First-principles data

Compound; Space group; System; Theory; Remark; Result
monoclinic C₆At₆; P2₁/c; -; PET-MAD-S 1.6+D3(BJ) (machine-learned potential); -; "shear modulus (Hill average) 9.17 GPa; Young's modulus (Hill average) 23.09 GPa; Poisson's ratio (Hill average) 0.259; longitudinal speed of sound in a polycrystal 2.015 km/s; transverse speed of sound in a polycrystal 1.149 km/s; elastic Debye temperature 127.4 K"
Fe6AlSi; P-6m2; -; PET-OMat-S (machine-learned potential); -; "shear modulus (Hill average) 56.53 GPa; Young's modulus (Hill average) 150.9 GPa; elastic constant C11 247.4 GPa; elastic constant C12 141.2 GPa; elastic constant C13 78.30 GPa; elastic constant C33 278.0 GPa"
tetragonal Pb₅GeSe₃S₃; P4/mmm; -; PET-MAD-S 1.6 (machine-learned potential); -; "shear modulus (Hill average) 25.34 GPa; Young's modulus (Hill average) 65.52 GPa; elastic constant C11 89.41 GPa; elastic constant C12 56.16 GPa; elastic constant C13 15.97 GPa; elastic constant C33 119.6 GPa"
Fe7Ni9; I4/mmm; -; SevenNet-0 (machine-learned potential); "not the ground state; doubtful: it relaxed to a cell whose proportions differ from the given one's by over 8%"; "shear modulus (Hill average) 49.77 GPa; Young's modulus (Hill average) 133.8 GPa; elastic constant C11 168.7 GPa; elastic constant C12 129.7 GPa; elastic constant C13 119.0 GPa; elastic constant C33 215.7 GPa"
Nb2AuAl3; R-3m; on the lattice of Nb2NiAl3; r2SCAN; -; "shear modulus (Hill average) 144.5 GPa; Young's modulus (Hill average) 358.6 GPa; elastic constant C11 394.4 GPa; elastic constant C12 112.3 GPa; elastic constant C13 147.6 GPa; elastic constant C33 487.7 GPa"
monoclinic Al₅Cu₂Ru₃; P2/m; -; PET-OMat-S (machine-learned potential); -; "shear modulus (Hill average) 90.54 GPa; Young's modulus (Hill average) 228.9 GPa; Poisson's ratio (Hill average) 0.264; longitudinal speed of sound in a polycrystal 6.354 km/s; transverse speed of sound in a polycrystal 3.598 km/s; elastic Debye temperature 501.3 K"
tetragonal Au₄Pt₄Zr; I4/mmm; -; EAM (force field); -; "shear modulus (Hill average) 19.90 GPa; Young's modulus (Hill average) 57.49 GPa; elastic constant C11 213.4 GPa; elastic constant C12 140.7 GPa; elastic constant C13 165.2 GPa; elastic constant C33 182.8 GPa"
trigonal SnCdCl₆; P312; -; PBEsol+D3; -; "shear modulus (Hill average) 17.26 GPa; Young's modulus (Hill average) 45.68 GPa; elastic constant C11 64.91 GPa; elastic constant C12 31.09 GPa; elastic constant C13 32.29 GPa"
tetragonal Ba₅As₂OSe; P4/mmm; in the Ba₅Sb₂OSe lattice; r2SCAN; -; "shear modulus (Hill average) 19.85 GPa; Young's modulus (Hill average) 48.25 GPa; elastic constant C11 63.42 GPa; elastic constant C12 9.74 GPa; elastic constant C13 14.56 GPa"
orthorhombic GaScY₂N₄; Cmmm; in the Y₂ScInN₄ lattice; PET-OMAD-S (machine-learned potential); -; "shear modulus (Hill average) 74.38 GPa; Young's modulus (Hill average) 189.6 GPa; Poisson's ratio (Hill average) 0.275; longitudinal speed of sound in a polycrystal 6.598 km/s; transverse speed of sound in a polycrystal 3.678 km/s; elastic Debye temperature 516.5 K"
tetragonal CdCoRhTa; I-4m2; -; SevenNet-0 (machine-learned potential); doubtful: it relaxed to a cell whose proportions differ from the given one's by over 8%; "shear modulus (Hill average) 24.07 GPa; Young's modulus (Hill average) 69.16 GPa; Poisson's ratio (Hill average) 0.437"
Hf2PdN; Cmcm; -; MACE-MPA-0 (machine-learned potential); -; "shear modulus (Hill average) 38.35 GPa; Young's modulus (Hill average) 107.1 GPa; Poisson's ratio (Hill average) 0.397; longitudinal speed of sound in a polycrystal 4.105 km/s; transverse speed of sound in a polycrystal 1.698 km/s; elastic Debye temperature 232.4 K"
cubic NiYSb; F-43m; -; AM05+U; -; "shear modulus (Hill average) 59.70 GPa; Young's modulus (Hill average) 149.4 GPa; elastic constant C11 208.9 GPa; elastic constant C12 45.65 GPa; elastic constant C44 48.32 GPa; Poisson's ratio (Hill average) 0.251"
Pt8Zr; I4/mmm; -; EAM (force field); -; "shear modulus (Hill average) 30.24 GPa; Young's modulus (Hill average) 86.47 GPa; elastic constant C11 248.9 GPa; elastic constant C12 172.8 GPa; elastic constant C13 191.7 GPa; elastic constant C33 235.6 GPa"
triclinic Cd₃PbSe₂S₂; P1; ordered, space group P1, 68% unlike pairs; SevenNet-l3i5 (machine-learned potential); -; "shear modulus (Hill average) 8.09 GPa; Young's modulus (Hill average) 21.87 GPa; highest zone-centre vibration of the computed cell 249.3 cm⁻¹; energy relative to the Cm order with 64% unlike pairs 6.555 meV/atom; Poisson's ratio (Hill average) 0.351; longitudinal speed of sound in a polycrystal 2.545 km/s"
tetragonal Ir₆CrZr; P4/mmm; -; PBEsol; -; "shear modulus (Hill average) 193.5 GPa; Young's modulus (Hill average) 482.8 GPa; elastic constant C11 578.9 GPa; elastic constant C12 137.2 GPa; elastic constant C13 233.3 GPa; elastic constant C33 505.4 GPa"